DFT results

With r2SCAN+rVV10, we obtain for double perovskite caesium silver indium bromide (space group Fm-3m, No. 225) an energy above the convex hull of 0.0 meV per atom, a cohesive energy of the solid of 3.00 eV atom⁻¹ and a density of 4.88 g cm⁻³.
With r²SCAN, we obtain for AgPt4Ba2Ge3 (space group P-4m2, No. 115) an interband part of Im ε(ω) at a photon energy of 3 eV of 8.2 and an interband part of Im ε(ω) at a photon energy of 5 eV of 5.7.